Crystal	System	Method	Remark	Common logarithm of the forward reaction rate coefficient (per second, from the adsorbed state) at 250 °C
a-SiO₂ (4.1 OH/nm²)	reaction O-[C3H9Si]* + AlEt3 → O-AlEt2* + [C3H9Si]Et (AlEt3 = triethylaluminium) at a full inhibitor layer of (dimethylamino)trimethylsilane (bound by SiMe3(NMe2) + H* → SiC3H9* + C2H7N; 2.8 per nm²), 1.45 nm² supercell, gas pressure 10 Pa	transition-state theory on rev-vdW-DF2//r2SCAN+rVV10	not checked against measurements; one patch of a glass that a learned potential made; the slab has a lower form; with estimated vibrations	-8.3